Simulation summary

| compound | symmetry | functional | result |
|---|---|---|---|
| Sc₄SnSiO₄ | Cmmm | HSE06 | volume 16.4 Å³/atom |
| Pb₃S₂Se | Immm | PET-OMAD-S (machine-learned potential) | bulk modulus 52 GPa |